First-principles data

(1 1 0) Sc5Au4In surface [P4/mmm], 9.5 Å film; HSE06; near-Fermi-level density of states (DOS, window half-width ≈ 0.2 eV): 0.603 states/eV per atom
NpRh2Ge2 [I4/mmm]; MACE-MPA-0 (machine-learned potential); V/N: 18 Å³ per atom
cubic TiAl3; HSE06 (remark: doubtful: it includes the strain energy of another functional's geometry); formation energy per atom: -0.4 eV/atom; vs experimental value: TiAl3 (I4/mmm): formation enthalpy -34 kcal/mol
CoRhCu2Al4 [Cmm2]; PBEsol; V/N: 13 Å³ per atom
MoRh3Zn2 [P4/mmm], (110) surface, 8.0 Å film; HSE06 (remark: doubtful: it includes the strain energy of another functional's geometry); surface formation energy: 2.1 J/m²
(1 1 0) Sc3BC3 surface [P4/mmm], 4.7 Å film; LDA (remark: doubtful: it includes the strain energy of another functional's geometry); surface formation energy: 1.5 J/m²
Cu2Te [C2/m], neutral native Te interstitial (Te_i), 24-atom cell; r2SCAN+D3(BJ)-ATM; near-Fermi-level density of states (DOS, window half-width ≈ 0.4 eV): 0.277 states/eV per atom
Mn2CoZn, thin (110)-oriented layer, about 8 Å thick, with Hg for the outermost Zn; r2SCAN; net magnetization: 2.2 μB/atom
Cu3Au-type MnNi3, substitutional Mo impurity at the Ni site (MoNi), 1 in 24; MACE-MPA-0 (machine-learned potential); substitutional energy: 0.7 eV
Mg3CdZn2O6 [C222], neutral Zn monovacancy (VZn), 48-atom cell; optB88-vdW; computed largest gap near EF: 1.661 eV; computed electronic gap between occupied and empty levels: 0.000 eV
Ba4AsBr5 [Immm], (100) surface, 9.7 Å film; HSE03; computed Eg: 1.5 eV
MgHg2Te3 [Cc]; r2SCAN; harmonic average of the effective mass of holes over crystal directions: 0.159 m_0
MnPdAl2 [P4/mmm], neutral Al on the Mn site (AlMn), 32-atom cell; r2SCAN; mean outward relaxation of the nearest neighbours around the defect: 0.011 Å; maximum host-atom displacement: 0.128 Å
(0 0 1) AgSbS2 surface [P2/c], 16.2 Å film; SCAN; ionisation energy: 5.1 eV
Ca2GeO4 [Fddd], In substituting for Ge, 1 in 4; r2SCAN; unit-cell edge length a: 6.401 Å; unit-cell parameter b: 10.32 Å; unit cell dimension c: 12.18 Å; average distance from the impurity site to the 4 nearest atoms: 2.013 Å; ΔV_atom/V_atom: 3.125 %
(0 0 1) Ba2PN3 surface [P-1], 6.3 Å film; HSE06; surface formation energy: 0.7 J/m²